We ran hybrid DFT (HSE06) on an In substitutional on Sn in cubic SnTi3 (space group Pm-3m, cubic) (1 out of 8) and found that its D(E) averaged from about 0.4 eV below to about 0.4 eV above E_F is 0.901 states/eV per atom.
We ran MS-B86bl on neutral antisite Y on the Ca sublattice in orthorhombic Au3YCa2 (space group Cmmm, orthorhombic) (24-atom host supercell) and found that its D(E) averaged from about 0.4 eV below to about 0.4 eV above E_F is 0.575 states/eV per atom.